At the r2SCAN ΔSCF level, a Zn atom (with a share of the trapped electrons; neighbours O at 1.92, 1.97 and 2.08 Å; nearest metal Zn at 2.41 Å; 2.92 Å from the defect) at an O vacancy holding one H (charge -1; as H on metal; the missing O was bonded to 2 In and 2 Zn; nearest metals In at 2.2 Å, In at 2.2 Å, Zn at 2.5 Å, Zn at 2.9 Å and Zn at 3.0 Å) in amorphous In-Ga-Zn oxide (In:Ga:Zn = 2:1:2) (remark: not checked against measurements; a learned potential made the glass; it may ionize in a larger cell; metals trap two of the electrons, and in HSE06 such forms are almost never as stable as charge +1; includes a lasting rearrangement of the glass; without the cell's charged background, about 0.2 eV higher per unit of positive charge) shows a XPS chemical shift ΔEb of the Zn 2p level relative to its mean in the defect-free film of -0.39 eV.

At the DFT-r2SCAN level, a free-standing 0.96 nm diameter [001] nanowire of CuAl2 (I4/mcm) (24 atoms per repeat, as Al16Cu8) (remark: partly reconstructed from the ideal cut) shows an average bond length change upon relaxation from the ideal cut of -0.9 % and a maximum internuclear distance across the wire of 8.6 Å.

At the ωB97M-V/C-PCM//B3LYP-D4 level, the Si-N bond-breaking reaction in wet etching of silicon nitride by aqueous F⁻ (cluster model Si(NHSiH3)F2-NHSiH3) (3 further explicit waters, etchant at 1 mol/L, associative path) (remark: this method missed its lab check) shows an Int3 adduct free energy vs. free reactants (25 °C) of 0.8 kJ/mol, a ΔG(TS4) vs. separated reactants (Si–N cleavage, 25 °C) of 3.5 kJ/mol and a relative free energy of the product complex (PC) at 25 °C, with the sum of the isolated reactants set to zero of -37.6 kJ/mol.

According to PBE0-D3(BJ)//ωB97X-D3(BJ), the gas-phase dissociative ionization e⁻ + HfF4(OMe2) → HfF3(OMe2)⁺ + F + 2 e⁻ (remark: not checked against measurements) has a 0 K thermochemical threshold energy of 12.45 eV.

According to RPBE//rev-vdW-DF2, an OH adlayer on the Si-terminated PtSi(011) surface (axes b < a < c) (1.58 nm² cell) (remark: not checked against measurements; lies above a mixture of thinner and denser layers in rev-vdW-DF2) has an average formation energy per adsorbate with respect to H2O and H2 gases, 2.5 adsorbates/nm² of -1.24 eV.

At the DFT-PBEsol level, polar orthorhombic (Pca21) Hf0.5Zr0.5O2 with Ge on 3.12% of the cation sites and uncompensated vacancies on 3.12% of the O sites (stress-free, one quasi-random Zr16Hf15GeO62 cell, single domain, axis 1 the long one and 3 along the polarization as counted from fluorite) (remark: not checked against measurements) shows a piezoelectric coefficient e33 of -1.48 C/m2, a piezoelectric coefficient e31 of -1.51 C/m2, a piezoelectric coefficient e32 of -1.74 C/m2, a piezoelectric coefficient e15 of -0.22 C/m2 and a piezoelectric coefficient e24 of 0.71 C/m2.

At the transition-state theory with Eckart tunneling on PW6B95-D3(BJ)//ωB97X-D3(BJ) level, the gas-phase ligand exchange Si(CH3)3(N(CH3)2) + Zn(C2H5)2 → Si(CH2CH3)(CH3)3 + Zn(N(CH3)2)(C2H5) (remark: not checked against measurements) shows a log10 k_HPL at 100 °C (k in cm³/molecule/s) of -34.6, a log10 k_HPL at 200 °C (k in cm³/molecule/s) of -31.0, a log10 k_HPL at 300 °C (k in cm³/molecule/s) of -28.6 and a log10 k_HPL at 400 °C (k in cm³/molecule/s) of -26.9.

According to r2SCAN+rVV10, substitutional Y on the Hf site with a paired O vacancy at the 180° domain boundary on the (010) plane in polar Pca2₁ Hf0.5Zr0.5O2 (with the tetragonal pattern kept and the polar layers in register, cations ordered in planes that alternate along c, charge +1, defect at (0, 0, 0) and (0.25, -0.25, 0.25) of the non-polar parent's cell, 3-fold O site, one defect per 53 Å² of wall, wall moving with oxygen staying in its cation tetrahedron) (remark: not checked against measurements) has a clean-wall barrier for an equal wall area of 0.141 eV.

At the transition-state theory on rev-vdW-DF2//r2SCAN+rVV10 level, the reaction O-H* + MoCl5 → O-MoCl4* + HCl at a full inhibitor layer of HCOOH (bound by HCOOH + OH* → CHO2* + H2O; 4.1 per nm²), less one molecule per cell, on a-SiO2 with a surface OH coverage of 4.1 per nm² (1.45 nm² cell, gas at 10 Pa) (remark: not checked against measurements; one patch of a glass that a learned potential made; the slab has a lower form; with estimated vibrations) shows a log10 of the net turnover frequency in s⁻¹ at 250 °C, neglecting competing reactions of -9.6, a log10 of the net turnover frequency in s⁻¹ at 400 °C, neglecting competing reactions of -7.7 and a log10 of the net turnover frequency in s⁻¹ at 550 °C, neglecting competing reactions of -6.4.

According to CCSD(T)//ωB97X-D3(BJ), the gas-phase dissociative electron attachment e⁻ + Mo(NtBu)H2 → MoH2 + NtBu⁻ (remark: not checked against measurements; some of this molecule's thresholds have a large triples correction) has a 0 K thermochemical threshold energy of 4.43 eV.

At the r2SCAN ΔSCF level, Al on C's site next to a vacancy of C in C (Fd-3m) (charge -3, atom: C with 3 C at 1.51 to 1.52 Å and 1 Al at 2.00 Å, 2.0 Å from the defect) (remark: such values missed their lab check) shows a change in carbon 1s binding energy from its perfect-crystal value of -4.84 eV, an initial-state contribution to the C 1s core-level shift relative to the perfect crystal of -4.89 eV and a final-state term of the C 1s CLS (referenced to the defect-free bulk) of 0.05 eV.

At the optB88-vdW//rev-vdW-DF2 level, the deposition of RuSi(s) from RuF5(g) and 9/2 SiHCl3(g), releasing 9/4 SiCl4(g), 5/4 SiF4(g) and 9/2 HCl(g) (remark: this method missed its lab check, putting depositions too far uphill) shows a ΔE_rxn (electronic) of -7.96 eV, a ΔrG at 200 °C, pi = 1 bar for every gas of -9.08 eV, a ΔrG at 300 °C, pi = 1 bar for every gas of -9.30 eV and a ΔrG at 400 °C, pi = 1 bar for every gas of -9.52 eV.

At the DFT-r2SCAN level, monoclinic Hf0.5Zr0.5O2 (P21/c) alloyed with Ce at 9.38% of the metal sites (stress-free, one quasi-random Zr15Hf14Ce3O64 cell) shows an average low-frequency dielectric constant at constant strain of 20.3, a smallest principal component of the clamped static dielectric tensor of 17.3, an ε2^S (static, ε1^S ≤ ε2^S ≤ ε3^S, principal values) of 20.8 and a largest principal static dielectric constant at fixed strain of 22.8.

According to transition-state theory on rev-vdW-DF2//r2SCAN+rVV10, the reaction Ru(tmm)(CO)3 → Ru(tmm)(CO)2* + CO* (Ru(tmm)(CO)3 = tricarbonyl(trimethylenemethane)ruthenium) at a full inhibitor layer of butylamine (bound by BuNH2 → C4H10N* + ½ H2; 5.6 per nm²) on clean TiN(100) (1.78 nm² cell, gas at 10 Pa) (remark: not checked against measurements; from a constrained structure, not a true saddle; its electronic state is in doubt; the final products' energy is unknown; with estimated vibrations) has a log10 of the net turnover frequency in s⁻¹ at 150 °C, neglecting competing reactions of -50.4, a log10 of the net turnover frequency in s⁻¹ at 250 °C, neglecting competing reactions of -41.2 and a log10 of the net turnover frequency in s⁻¹ at 350 °C, neglecting competing reactions of -35.0.

At the ωB97M-V//ωB97X-D3(BJ) level, the gas-phase dissociation Hacac → CH3CCHC(O)CH3 + OH (parent molecule: acetylacetone (enol)) (remark: not checked against measurements) shows a bond cleavage energy at 0 K of 5.18 eV.

At the rev-vdW-DF2 on r2SCAN+rVV10 geometries level, the reaction Zr-O + H2O → Zr-OH + H-O of one molecule with one Zr-O bond in ZrO2 with an amorphous structure (at one 1.96 Å bond picked for a low product, with the attacked Zr bonded to 6 O, and the leaving O to 2 Zr at an angle of 146° to the bond) (remark: barely checked against measurements; a learned potential made the glass; other bonds change too; probably about 0.2 eV too low, to judge by coupled cluster on molecules; the search is unsure in glasses with a metal; the attacked bond doesn't fully break) shows a TS energy (relative to the isolated molecule and bare glass) of -0.12 eV and an activation energy relative to the molecule's lowest-energy state next to the bond of 0.55 eV.